Task: estimate the BEEF-vdW result for KAu2PSe4 in I222.
Answer: reciprocal of the direction-averaged inverse hole effective mass 0.729 m₀, Voigt–Reuss–Hill shear modulus 4.71 GPa, E_VRH 12.75 GPa, polycrystalline Poisson's ratio ν (Hill average) 0.354 and polycrystalline longitudinal sound velocity 1.976 km s⁻¹